compound, system, method, remark, binding energy (positive if bound) relative to 4 separate atoms of interstitial H 7.9 Å into the Si (Fermi level at the VBM of Si) [eV]
V_Si(H)_4 complex in the near-interface region of HfO2 on Si(001), "3.1 Å deep in Si, interface 1, top HfO2/Si(001) interface", DFT-HSE06, one site in one model; includes a wider rearrangement of the stack; its rebonding leaves an atom further out short of a bond; its depth differs with its charge; not checked against measurements, 5.05